Calculated properties

DD-PBE0 on HSE06 geometries predicts that a Zn monovacancy in InGaZnO4 (space group P2/m, No. 10) (Ga and Zn ordered in rows, charge -1, spin 1/2, about Cs symmetry, nucleus: In with 6 O at 2.13 to 2.23 Å, 2.21 Å from the atom with the most spin, mean of 2 alike) (remark: this charge is never the stable one) has a ¹¹⁵In nuclear quadrupole coupling constant of 191 MHz and a spin density integrated over the atom's Voronoi cell of -0.006 electrons.